Calculated properties

rev-vdW-DF2 gives the reaction Cu(acac)2* → Cu(CH3C(O)CHC(CH2)O)(acac)* + H* on Al-terminated θ-CuAl2(001) (acac: acetylacetonate) (remark: this method puts whole depositions too far uphill; a bond is so stretched that an adsorbate may be little more than its pieces; the surface itself rearranges) a reaction energy (each species adsorbed separately) of -0.73 eV.
optB88-vdW//rev-vdW-DF2 predicts that the reaction of adsorbed NH$_{3}$ with adsorbed I to give adsorbed NH$_{2}$ and HI on silicon-terminated IrSi(011) (lattice constants b < a < c) (remark: not checked against measurements) has a reaction energy (each species adsorbed separately) of 1.29 eV.
rev-vdW-DF2 gives the reaction (CH3)3CNH* → (CH3)3CN* + H* on Mo/N-terminated β-Mo2N(001) (remark: not checked against measurements) a reaction energy (each species adsorbed separately) of -0.33 eV.
rev-vdW-DF2 gives Ir–ring bond cleavage in Ir(cyclo[CCHCHCHCH])(CO)$_{2}$* on Ir(111) to give adsorbed Ir(CO)$_{2}$ and adsorbed cyclo[CCHCHCHCH] (remark: this method puts whole depositions too far uphill) a reaction energy (each species adsorbed separately) of 0.73 eV.
RPBE//rev-vdW-DF2 predicts that the reaction cyclo[C(CH2CH3)CH2CH2CH2CHCH]* → cyclo[C(CH2CH3)CH2CH2CHCHCH]* + H* on Ru(0001) (remark: not checked against measurements) has a reaction energy (each species adsorbed separately) of -0.22 eV.
RPBE//r²SCAN+rVV10 predicts that the reaction AlCl3 → AlCl2* + Cl* (dissociative adsorption) on bare Mo(110) (1.12 nm² cell) (remark: not checked against measurements; other bonds change too) has a reaction energy (from the separated reactants to the product) of -2.31 eV.
r²SCAN+rVV10 predicts that the etch step H(g) → H (on its neighbour Si), with the surface's Ge-Si parted (the first reaction of H• near the Ge-Si back bond of (*Si)2(*SiF)GeF) on 2×1-reconstructed Si$_{0.5}$Ge$_{0.5}$(100) surface, one F per dimer atom (at a site where one Si atom starts bonded to Si at 2.35, Ge at 2.39, Ge at 2.40, Ge at 2.40 Å, 1.22 nm² cell) (remark: not checked against measurements; one random arrangement of the alloy) has a reaction energy (from the separated reactants to the product) of -1.24 eV.
optB88-vdW//rev-vdW-DF2 gives the reaction BH* → B* + H* on W(110) (remark: not checked against measurements) a reaction energy (each species adsorbed separately) of 0.07 eV.
ωB97M-V//r²SCAN+rVV10 gives the reaction Hhfac → hfac* + H* (by O-H scission, opening one of the surface's Si-O bonds; Hhfac = hexafluoroacetylacetone (enol)) on non-crystalline SiO$_{2}$ with 4.1 surface OH groups per square nanometer (simulation cell cross-section 1.45 nm²) (remark: not checked against measurements; one patch of a glass that a learned potential made; the slab has a lower form) a reaction energy (from the separated reactants to the adsorbed products) of -0.51 eV.
RPBE//r²SCAN+rVV10 gives the reaction MoOF4 → MoOF3* + F* on bare Cu(111) (0.88 nm² cell) (remark: not checked against measurements) a reaction energy (from the separated reactants to the adsorbed products, with the surface annealed) of 1.26 eV.
r²SCAN+rVV10//rev-vdW-DF2 gives AlHF$_{2}$(a) → AlHF(a) + F(a) on the Al-terminated (110) face of Al$_{3}$Ti (remark: this method puts whole depositions too far uphill) a reaction energy (each species adsorbed separately) of 0.52 eV.
ωB97M-V//r²SCAN+rVV10 predicts that the reaction C6H11O* + H2 → C6H12O + H* at a full inhibitor layer of 3-hexyne (bound by hexyne + H* → C6H11*; 3.0 per nm²) on m-ZrO$_{2}$($\bar{1}$11) hydroxylated with 4.5 bridging OH nm⁻² (simulation cell cross-section 1.33 nm²) (remark: r2SCAN+rVV10 missed its lab check on layers' densities and losses) has a reaction energy (from the separated reactants to the adsorbed products) of 1.12 eV, a reaction energy (from the separated reactants to the separated products) of 2.26 eV and a desorption energy of the gaseous product of 1.14 eV.
RPBE//r²SCAN+rVV10 predicts that the reaction N-H* + N-SiH2Cl* → (N)2SiH2* + HCl (later ligand exchange; following N-H* + SiH2Cl2 → N-SiH2Cl* + HCl; the grafted Si is bonded to one NH of the surface) on NH$_{2}$/NH-terminated β-Si$_{3}$N$_{4}$(0001) (6.0 NH$_{2}$ nm⁻², 6.0 NH nm⁻²) (periodic surface cell, 1.50 nm²) (remark: not checked against measurements; may be largely strain; other bonds change too) has a reaction energy (to the separated products) of 1.53 eV, a reaction energy (to the adsorbed products, before desorption) of 1.09 eV and a desorption energy of the gaseous product of 0.44 eV.
optB88-vdW//r²SCAN+rVV10 gives the reaction O-H* + BCl3 → O-BCl2* + HCl on amorphous HfO2 with 6.7 OH per nm² (1.19 nm² cell) (remark: not checked against measurements; one patch of a glass that a learned potential made) a reaction energy (from the separated reactants to the separated products) of -1.02 eV.
r²SCAN+rVV10//rev-vdW-DF2 gives the elementary step COH* + * → OH* + C* on Co(0001) (remark: not checked against measurements) a reaction energy (each species adsorbed separately) of -0.16 eV.
optB88-vdW//rev-vdW-DF2 predicts that the reaction NH3* → NH2* + H* on Al/Ni-terminated NiAl(110) (remark: not checked against measurements) has a reaction energy (each species adsorbed separately) of 0.11 eV.